DFT results

VNiK₂F₈ (space group P2/c) by PBE+U -> cell length a 7.745 angstrom, b 6.043 angstrom, c-axis lattice parameter 10.86 angstrom, ∠(a, c) of the conventional cell 134.5 °
Ti2SnSiO8 (space group Pmmm) by PBEsol -> calculated min. direct gap 1.293 eV
Sn2Cd2Se3Te (space group Pmmm) by PET-OMat-S (machine-learned potential) -> VRH shear modulus G 23.18 GPa, Young's modulus (Voigt–Reuss–Hill average) 59.87 GPa
Rb2Li2TeSe3 (space group P3m1), at 0.5 GPa by PET-OMat-S (machine-learned potential) -> atomic volume 31.8 Å³ per atom
HgAuNi₆ (space group P6̄m2) by PBEsol -> heat of formation 0.12 eV/atom
ordered Sr₀.₅Ca₀.₅ZrO₃ (space group Imm2) by PBEsol -> calculated min. direct gap 3.679 eV
LiCuClBr (space group R3m) by r2SCAN (remark: doubtful: it includes the strain energy of another functional's geometry) -> heat of formation -1.23 eV/atom
SnSi3 (space group P21/m), on the lattice of GeSi3 by r2SCAN -> mean nearest-neighbour distance 2.332 angstrom, mean Sn-site bond distance (CN = 4) 2.537 angstrom
WSnO₅ (space group I4mm), at 3 GPa by r2SCAN -> electron effective mass 1.24 m₀
ScInN2 (space group R3m) by PET-OMat-S+D3(BJ) (machine-learned potential) (remark: without LO-TO splitting) -> ω_max(Γ) 582 cm⁻¹
Cu2STe (space group Cm) by PBEsol -> average distance from the Cu site to the atoms in its nearest-neighbour shell 2.223 angstrom
AuO₂ (space group Cmcm) by PBE+D3(BJ) -> calculated E_gap 0.00 eV
corundum-type Rh₂O₃ by HSE06 -> calculated min. direct gap 2.677 eV [lab value: Rh2O3 (III, Pbca): band gap 1.2 eV]
Al₂Ga₆NP₇ (space group Pm), -1.6% biaxial strain in the (100) plane by GFN1-xTB (tight binding) -> E_strained − E_unstrained 4.884 meV atom⁻¹, half-trace of the in-plane stress tensor (compression negative) -2.372 GPa
B1 LiH, +1.6% uniaxial strain along [111] by PET-OMAD-S (machine-learned potential) -> E_strained − E_unstrained 0.607 meV atom⁻¹, tension-positive uniaxial stress 1.675 GPa
NbMo2ReS8 (space group P3m1), -3% biaxial strain in the (0001) plane by rev-vdW-DF2 -> cell length a 3.124 angstrom, c-axis lattice parameter 24.44 angstrom, crystallographic density D_x 5.848 g cm⁻³, mean nearest-neighbour distance 2.411 angstrom, shortest Re–neighbor distance in the first coordination shell 2.402 angstrom, d_max from Re to its first coordination shell 2.411 angstrom